Computed values

first-order saddle point for formation of Ir(CO)$_{4}$ and HCl from IrH(CO)$_{4}$ and atomic Cl via gas-phase abstraction, reaction path with spin multiplicity 2 by ωB97X-D3(BJ) -> imaginary frequency ν‡ (absolute value) 660 cm⁻¹, Ir···Cl separation in the additional bonding contact between the reactants 3.00 Å, MBO(Ir–Cl) for the additional bond between reactants 1 and 2 0.25, Σq_Hirshfeld (atoms of reactant 1) 0.30 e, α minus β electron population on the first reactant's atoms 0.56
transition state for the gas-phase protolysis reaction WO(NH$_{2}$)$_{3}$F + NH$_{3}$ → WO(NH$_{2}$)$_{4}$ + HF, on the S = 0 spin surface by ωB97X-D3(BJ) -> imaginary frequency ν‡ (absolute value) 72 cm⁻¹, Σq_Hirshfeld (atoms of reactant 1) -0.03 e
TS for gas-phase activation of N$_{2}$H$_{4}$ by Pt(CH$_{3}$)$_{2}$(CO) via oxidative addition to form Pt(CH$_{3}$)$_{2}$(NH$_{2}$)$_{2}$(CO), on the S = 0 spin surface by ωB97X-D3(BJ) (remark: spin-contaminated) -> imaginary frequency ν‡ (absolute value) 742 cm⁻¹, Σq_Hirshfeld (atoms of reactant 1) -0.01 e, magnitude of the net spin population on the first reactant's atoms 0.36
the transition state of the gas-phase protolysis RuCl4 + HCOOH → Ru(HCOO)Cl3 + HCl, triplet path by ωB97X-D3(BJ) -> imaginary frequency ν‡ (absolute value) 185 cm⁻¹, Σq_Hirshfeld (atoms of reactant 1) 0.10 e, α minus β electron population on the first reactant's atoms 1.90
transition state of the gas-phase silylation Ni(tmeda)Cl2 + SiH4 → Ni(tmeda)(SiH3)Cl + HCl, singlet path; tmeda: tetramethylethylenediamine by ωB97X-D3(BJ) -> imaginary frequency ν‡ (absolute value) 565 cm⁻¹, Ni···H separation in the additional bonding contact between the reactants 1.54 Å, MBO(Ni–H) for the additional bond between reactants 1 and 2 0.36, Cl···Si separation in the additional bonding contact between the reactants 2.74 Å, MBO(Cl–Si) for the additional bond between reactants 1 and 2 0.20, Σq_Hirshfeld (atoms of reactant 1) 0.01 e
third transition state in the aqueous cleavage of the Y-O bond of Y(OH)2(H2O)-OSi(OH)3 (a cluster model of a silicate of Y) by H3PO4, 3 further explicit waters, etchant at 1 mol/L, a path on which the metal first binds the new group; at this point: Y-O breaks by B3LYP-D4/C-PCM -> imaginary frequency (absolute value) 94 cm⁻¹
the transition state of the gas-phase protolysis TaCl5 + CH3SH → Ta(CH3S)Cl4 + HCl, singlet path by ωB97X-D3(BJ) -> imaginary frequency ν‡ (absolute value) 302 cm⁻¹, Σq_Hirshfeld (atoms of reactant 1) -0.04 e
transition state of the second step of aqueous silicon–nitrogen bond cleavage by H$_{2}$F$_{3}$⁻ in the silicon nitride model compound Si(NH$_{2}$)$_{3}$–NH$_{2}$, 3 further explicit waters, etchant at 1 mol/L, associative path; at this point: 2 H transfers by B3LYP-D4/C-PCM -> imaginary frequency (absolute value) 868 cm⁻¹
the transition state of the gas-phase abstraction Rh(MeCp)(chd) + Br → Rh(cyclo[C(CH2)CHCHCHCH])(chd) + HBr, doublet path; chd: 1,3-cyclohexadiene by ωB97X-D3(BJ) -> imaginary frequency ν‡ (absolute value) 180 cm⁻¹, Σq_Hirshfeld (atoms of reactant 1) 0.21 e, α minus β electron population on the first reactant's atoms 0.83
transition state of the gas-phase protolysis Ru(CH3)Cp(CO)2 + HBr → RuCpBr(CO)2 + CH4, 2-step reaction in the singlet state, step 1 by ωB97X-D3(BJ) -> imaginary frequency ν‡ (absolute value) 1202 cm⁻¹, Ru···H separation in the additional bonding contact between the reactants 2.04 Å, MBO(Ru–H) for the additional bond between reactants 1 and 2 0.15, Σq_Hirshfeld (atoms of reactant 1) 0.39 e
the first transition state in the aqueous cleavage of the In-O bond of In(OH)2(H2O)-OIn(OH)2(H2O) (a cluster model of In2O3) by oxalic acid, 3 further explicit waters, etchant at 1 mol/L, a path on which the metal first binds the new group; at this point: In-O forms by B3LYP-D4/C-PCM -> imaginary frequency (absolute value) 57 cm⁻¹, interatomic distance r(In-O) for the developing bond 2.678 Å, angle between the forming bond and the leaving-group bond 66 deg
transition state for the oxidative addition reaction RhCl(PF3) + GeH4 → RhH(GeH3)Cl(PF3) in the gas phase, triplet path, step 2 of 2 by ωB97X-D3(BJ) -> imaginary frequency ν‡ (absolute value) 386 cm⁻¹, Σq_Hirshfeld (atoms of reactant 1) 0.02 e, α minus β electron population on the first reactant's atoms 1.68
the transition state of the gas-phase protolysis InF3 + PH3 → In(PH2)F2 + HF, singlet path by ωB97X-D3(BJ) -> imaginary frequency ν‡ (absolute value) 1098 cm⁻¹, Σq_Hirshfeld (atoms of reactant 1) -0.24 e
transition state of the gas-phase protolysis ScCp2Cl + HCOOH → Sc(HCOO)Cp2 + HCl, on the S = 0 spin surface by ωB97X-D3(BJ) -> imaginary frequency ν‡ (absolute value) 159 cm⁻¹, Σq_Hirshfeld (atoms of reactant 1) 0.16 e
the transition state of the gas-phase ligand exchange Rh(Me-amd)(CO)2 + SiH2Cl2 → RhCl(CO)2 + SiH2ClN(C(CH3)(NCH3))(CH3), singlet path; Me-amd: N,N'-dimethylacetamidinate by ωB97X-D3(BJ) -> imaginary frequency ν‡ (absolute value) 59 cm⁻¹, Σq_Hirshfeld (atoms of reactant 1) 0.44 e
transition state for the gas-phase protolysis reaction Hf(OH)$_{2}$Cl$_{2}$ + H$_{2}$O → Hf(OH)$_{3}$Cl + HCl, on the S = 0 spin surface by ωB97X-D3(BJ) -> imaginary frequency ν‡ (absolute value) 227 cm⁻¹, Σq_Hirshfeld (atoms of reactant 1) 0.03 e
gas-phase protonolysis TS for AlCl3 + PH3 → Al(PH2)Cl2 + HCl, singlet path by ωB97X-D3(BJ) -> imaginary frequency ν‡ (absolute value) 602 cm⁻¹, Σq_Hirshfeld (atoms of reactant 1) -0.10 e
activated complex through which TiBr$_{4}$ and GeH$_{4}$ exchange ligands in the gas phase to form TiHBr$_{3}$ and GeH$_{3}$Br, on the S = 0 spin surface by ωB97X-D3(BJ) -> imaginary frequency ν‡ (absolute value) 198 cm⁻¹, Ti···Ge separation in the additional bonding contact between the reactants 3.27 Å, MBO(Ti–Ge) for the additional bond between reactants 1 and 2 0.18, Σq_Hirshfeld (atoms of reactant 1) -0.08 e
activated complex through which InF$_{3}$ and SiH$_{2}$Cl$_{2}$ exchange ligands in the gas phase to form InHF$_{2}$ and SiHCl$_{2}$F, on the S = 0 spin surface by ωB97X-D3(BJ) -> imaginary frequency ν‡ (absolute value) 66 cm⁻¹, In···Si separation in the additional bonding contact between the reactants 2.96 Å, MBO(In–Si) for the additional bond between reactants 1 and 2 0.16, Σq_Hirshfeld (atoms of reactant 1) -0.01 e
transition state of the gas-phase protolysis TiCpCl3 + HI → TiCpCl2I + HCl, on the S = 0 spin surface by ωB97X-D3(BJ) -> imaginary frequency ν‡ (absolute value) 394 cm⁻¹, Σq_Hirshfeld (atoms of reactant 1) -0.03 e
the transition state in the aqueous cleavage of the Sn-O bond of Sn(OH)3-OSn(OH)3 (a cluster model of SnO2) by water (helped by NH3), 3 further explicit waters, etchant at 1 mol/L, hydrolysis; at this point: Sn-O breaks by B3LYP-D4/C-PCM -> imaginary frequency (absolute value) 86 cm⁻¹
the transition state of the gas-phase protolysis Ru(CH2CHCH2)2(cod) + HI → Ru(CH2CHCH2)(cod)I + CH3CHCH2, singlet path, step 2 of 2; cod: 1,5-cyclooctadiene by ωB97X-D3(BJ) -> imaginary frequency ν‡ (absolute value) 117 cm⁻¹, Σq_Hirshfeld (atoms of reactant 1) 0.59 e
transition state of the gas-phase protolysis Ti(N(CH3)2)2Cl2 + N2H4 → Ti(N(CH3)2)(NH2NH)Cl2 + HN(CH3)2, on the S = 0 spin surface by ωB97X-D3(BJ) -> imaginary frequency ν‡ (absolute value) 1254 cm⁻¹, Σq_Hirshfeld (atoms of reactant 1) -0.20 e
transition structure for the gas-phase insertion reaction between SiH$_{2}$I$_{2}$ and SiHCl to give SiH$_{2}$ClSiHI$_{2}$, on the S = 0 spin surface by ωB97X-D3(BJ) -> imaginary frequency ν‡ (absolute value) 318 cm⁻¹, Σq_Hirshfeld (atoms of reactant 1) 0.06 e
transition state for the gas-phase protolysis reaction GeHI$_{3}$ + HI → GeI$_{4}$ + H$_{2}$, on the S = 0 spin surface by ωB97X-D3(BJ) -> imaginary frequency ν‡ (absolute value) 1089 cm⁻¹, Ge···H separation in the additional bonding contact between the reactants 1.95 Å, MBO(Ge–H) for the additional bond between reactants 1 and 2 0.17, Σq_Hirshfeld (atoms of reactant 1) 0.20 e
transition state of the gas-phase ligand exchange Ni(acac)2 + SiH(CH3)3 → NiH(acac) + Si(CH3)3(OC(CH3)(CHC(CH3)(O))), triplet path; acac: acetylacetonate by ωB97X-D3(BJ) -> imaginary frequency ν‡ (absolute value) 76 cm⁻¹, Ni···Si separation in the additional bonding contact between the reactants 2.79 Å, MBO(Ni–Si) for the additional bond between reactants 1 and 2 0.22, Σq_Hirshfeld (atoms of reactant 1) 0.10 e, α minus β electron population on the first reactant's atoms 1.92
the transition state of the gas-phase protolysis Ta(CH3O)(CH3)2Cl2 + CH3OH → Ta(CH3O)2(CH3)Cl2 + CH4, singlet path by ωB97X-D3(BJ) -> imaginary frequency ν‡ (absolute value) 1336 cm⁻¹, Ta···H separation in the additional bonding contact between the reactants 2.06 Å, MBO(Ta–H) for the additional bond between reactants 1 and 2 0.14, Σq_Hirshfeld (atoms of reactant 1) -0.03 e